Formula	Symmetry	Theory	Result
TlLiMg3O4	#8	PBEsol	average ε∞ 4.571; long-wavelength index of refraction (isotropic average) 2.138
IrCu2	P-3m1	rSCAN	formation energy from the elements 0.1 eV per atom